{"compound": "SiH2OC(CH3)(CHC(CH3)(O))(a) → SiHOC(CH3)(CHC(CH3)(O))(a) + H(a) on copper(111)", "method": "harmonic transition-state theory on rev-vdW-DF2", "remark": "this method missed its lab check on barriers", "log10 of the forward rate constant in s⁻¹ (200 °C)": 10.2, "log10 of the forward rate constant in s⁻¹ (300 °C)": 10.7, "log10 of the forward rate constant in s⁻¹ (400 °C)": 11.0, "log10 of the backward rate constant in s⁻¹ (300 °C, per site at unit coverages)": 11.4}
{"compound": "reaction Ti(N(CH3)2)2(C2H5)Cl* + H* → Ti(N(CH3)2)2Cl* + C2H6* on Al-terminated γ-TiAl(110)", "method": "harmonic transition-state theory on r2SCAN+rVV10//rev-vdW-DF2", "remark": "the same calculation in rev-vdW-DF2 missed its lab check on barriers; the slab's lower magnetic state isn't used", "log10 of the forward rate constant in s⁻¹ (200 °C, per site at unit coverages)": 0.9, "log10 of the forward rate constant in s⁻¹ (300 °C, per site at unit coverages)": 3.2, "log10 of the forward rate constant in s⁻¹ (400 °C, per site at unit coverages)": 4.8, "log10 of the backward rate constant in s⁻¹ (300 °C, per site at unit coverages)": -1.5}
{"compound": "the reaction MoO(OH)* + H* → MoO* + H2O* on Mo/Si-terminated tetragonal MoSi2(110)", "method": "harmonic transition-state theory on optB88-vdW//rev-vdW-DF2", "remark": "the same calculation in rev-vdW-DF2 missed its lab check on barriers; the saddle is only one stage's, and another may be higher; DFT didn't follow the whole path", "log10 of the forward rate constant in s⁻¹ (200 °C, per site at unit coverages)": -8.8, "log10 of the forward rate constant in s⁻¹ (300 °C, per site at unit coverages)": -5.0, "log10 of the forward rate constant in s⁻¹ (400 °C, per site at unit coverages)": -2.3, "log10 of the backward rate constant in s⁻¹ (300 °C, per site at unit coverages)": 10.1}
{"compound": "the reaction Al(CH3)3* → Al(CH3)2* + CH3* on Al/Ni-terminated NiAl(110) precovered with 0.6 iPr-amd per nm²", "system": "1.64 nm² cell, iPr-amd: N,N'-diisopropylacetamidinate", "method": "harmonic transition-state theory on RPBE//rev-vdW-DF2", "remark": "may be too fast, as any rise to the separated fragments isn't counted", "log10 of the forward rate constant in s⁻¹ (200 °C)": 9.4, "log10 of the forward rate constant in s⁻¹ (300 °C)": 10.0, "log10 of the forward rate constant in s⁻¹ (400 °C)": 10.4, "log10 of the reaction probability per collision from the gas (300 °C, if the layer doesn't block it)": -9.0}
{"compound": "CH2NC(ads) → CH2(ads) + CN(ads) on ε-TaN(10-11) (N termination)", "method": "harmonic transition-state theory on r2SCAN+rVV10//rev-vdW-DF2", "remark": "the same calculation in rev-vdW-DF2 missed its lab check on barriers", "log10 of the forward rate constant in s⁻¹ (200 °C)": 4.3, "log10 of the forward rate constant in s⁻¹ (300 °C)": 5.9, "log10 of the forward rate constant in s⁻¹ (400 °C)": 7.1, "log10 of the backward rate constant in s⁻¹ (300 °C, per site at unit coverages)": -4.0}
{"compound": "the reaction BH2F* → BHF* + H* on Rh(111)", "method": "harmonic transition-state theory on r2SCAN+rVV10//rev-vdW-DF2", "remark": "the same calculation in rev-vdW-DF2 missed its lab check on barriers; the path may rise further; only an estimate, as no saddle converged; the slab's lower magnetic state isn't used; further bonds break past the saddle", "log10 of the forward rate constant in s⁻¹ (200 °C)": 12.1, "log10 of the forward rate constant in s⁻¹ (300 °C)": 12.1, "log10 of the forward rate constant in s⁻¹ (400 °C)": 12.1, "log10 of the backward rate constant in s⁻¹ (300 °C, per site at unit coverages)": 0.8, "log10 of the reaction probability per collision from the gas (300 °C)": -0.6}
{"compound": "reaction Ir(acac)2* + O* → Ir(acac)* + CH3C(O)2CHC(CH3)O* on Ir(111)", "system": "acac: acetylacetonate", "method": "harmonic transition-state theory on optB88-vdW//rev-vdW-DF2", "remark": "the same calculation in rev-vdW-DF2 missed its lab check on barriers; the saddle is only one stage's, and another may be higher; a lower path, on which other bonds change too, may exist; a much lower path may exist; DFT didn't follow the whole path", "log10 of the forward rate constant in s⁻¹ (200 °C, per site at unit coverages)": -12.7, "log10 of the forward rate constant in s⁻¹ (300 °C, per site at unit coverages)": -8.1, "log10 of the forward rate constant in s⁻¹ (400 °C, per site at unit coverages)": -4.9, "log10 of the backward rate constant in s⁻¹ (300 °C, per site at unit coverages)": -6.7}
{"compound": "cyclo[C(CH3)(SiCl2)CHCHCHCH]* dissociation to cyclo[C(CH3)(SiCl)CHCHCHCH]* + Cl* over the Sc/Si-terminated (010) surface of ScSi (indexed with c < a < b)", "method": "harmonic transition-state theory on optB88-vdW//rev-vdW-DF2", "remark": "the same calculation in rev-vdW-DF2 missed its lab check on barriers", "log10 of the forward rate constant in s⁻¹ (200 °C)": 10.2, "log10 of the forward rate constant in s⁻¹ (300 °C)": 10.8, "log10 of the forward rate constant in s⁻¹ (400 °C)": 11.2}
{"compound": "SiBr4(ads) → SiBr3(ads) + Br(ads) on TiSi(210) (Si termination, b < c < a setting)", "method": "harmonic transition-state theory on rev-vdW-DF2", "remark": "this method missed its lab check on barriers; the saddle is mainly another motion than the bond's breaking", "log10 of the forward rate constant in s⁻¹ (200 °C)": 10.7, "log10 of the forward rate constant in s⁻¹ (300 °C)": 11.0, "log10 of the forward rate constant in s⁻¹ (400 °C)": 11.3, "log10 of the backward rate constant in s⁻¹ (300 °C, per site at unit coverages)": -7.2, "log10 of the reaction probability per collision from the gas (300 °C)": 0.0}
{"compound": "reaction TaCp(CO)* → Ta(CO)* + (Cp)* on Si-terminated TaSi2(10-12)", "method": "harmonic transition-state theory on optB88-vdW//rev-vdW-DF2", "remark": "the same calculation in rev-vdW-DF2 missed its lab check on barriers; the surface itself rearranges; the barrier may be too low, as DFT didn't follow the whole path; a much lower path may exist; DFT didn't follow the whole path", "log10 of the forward rate constant in s⁻¹ (200 °C)": -22.9, "log10 of the forward rate constant in s⁻¹ (300 °C)": -16.5, "log10 of the forward rate constant in s⁻¹ (400 °C)": -12.0, "log10 of the backward rate constant in s⁻¹ (300 °C, per site at unit coverages)": -3.6}
{"compound": "reaction Mo(C6H6)* + O* → Mo(cyclo[CCHCHCHCHCH])* + OH* on Mo(111)", "method": "harmonic transition-state theory on RPBE//rev-vdW-DF2", "log10 of the forward rate constant in s⁻¹ (200 °C, per site at unit coverages)": -2.4, "log10 of the forward rate constant in s⁻¹ (300 °C, per site at unit coverages)": 0.2, "log10 of the forward rate constant in s⁻¹ (400 °C, per site at unit coverages)": 2.0, "log10 of the backward rate constant in s⁻¹ (300 °C, per site at unit coverages)": 5.7}
{"compound": "reaction W(N(CH3)2)* + H* → W* + HN(CH3)2* on Si-terminated tetragonal WSi2(112)", "method": "harmonic transition-state theory on RPBE//rev-vdW-DF2", "remark": "only an estimate, as no saddle converged", "log10 of the forward rate constant in s⁻¹ (200 °C, per site at unit coverages)": -7.9, "log10 of the forward rate constant in s⁻¹ (300 °C, per site at unit coverages)": -4.3, "log10 of the forward rate constant in s⁻¹ (400 °C, per site at unit coverages)": -1.8, "log10 of the backward rate constant in s⁻¹ (300 °C, per site at unit coverages)": 9.4}
{"compound": "cyclo[C(C(C)(CH3))CHCHC(CH)CHCH]_ad + O_ad → cyclo[C(C(C)(CH3))CHCHC(C)CHCH]_ad + OH_ad on the (10-11) surface of Ru", "method": "harmonic transition-state theory on optB88-vdW//rev-vdW-DF2", "remark": "the same calculation in rev-vdW-DF2 missed its lab check on barriers", "log10 of the forward rate constant in s⁻¹ (200 °C, per site at unit coverages)": 0.6, "log10 of the forward rate constant in s⁻¹ (300 °C, per site at unit coverages)": 2.8, "log10 of the forward rate constant in s⁻¹ (400 °C, per site at unit coverages)": 4.3, "log10 of the backward rate constant in s⁻¹ (300 °C, per site at unit coverages)": 5.8}
{"compound": "the reaction Co(CH3NC(CH3)NCH2)(Me-amd)* → Co(Me-amd)* + CH3NC(CH3)NCH2* on Al/Co-terminated CoAl(110)", "system": "Me-amd: N,N'-dimethylacetamidinate", "method": "harmonic transition-state theory on r2SCAN+rVV10//rev-vdW-DF2", "remark": "the same calculation in rev-vdW-DF2 missed its lab check on barriers; the energy of spin polarization is rev-vdW-DF2's; may be too high, as its change with spin is borrowed; only an estimate, as no saddle converged; the slab's lower magnetic state isn't used", "log10 of the forward rate constant in s⁻¹ (200 °C)": 4.7, "log10 of the forward rate constant in s⁻¹ (300 °C)": 5.9, "log10 of the forward rate constant in s⁻¹ (400 °C)": 6.7, "log10 of the backward rate constant in s⁻¹ (300 °C, per site at unit coverages)": 5.6}
{"compound": "decomposition of chemisorbed or physisorbed OSiO to surface-bound SiO and O on Al/Rh-terminated RhAl(110)", "method": "harmonic transition-state theory on rev-vdW-DF2", "remark": "this method missed its lab check on barriers", "log10 of the forward rate constant in s⁻¹ (200 °C)": 3.3, "log10 of the forward rate constant in s⁻¹ (300 °C)": 5.0, "log10 of the forward rate constant in s⁻¹ (400 °C)": 6.1, "log10 of the backward rate constant in s⁻¹ (300 °C, per site at unit coverages)": 8.6}
{"compound": "surface reaction SiI3N(C(CH3)(NCH3))(CH3)(ads) → SiI2N(C(CH3)(NCH3))(CH3)(ads) + I(ads) on CoSi(100) (Co/Si termination)", "method": "harmonic transition-state theory on RPBE//rev-vdW-DF2", "remark": "a lower, chelated state may have been missed; the saddle is mainly another motion than the bond's breaking; the reactant is unbound in this method, so this means little", "log10 of the forward rate constant in s⁻¹ (200 °C)": 13.0, "log10 of the forward rate constant in s⁻¹ (300 °C)": 13.1, "log10 of the forward rate constant in s⁻¹ (400 °C)": 13.1}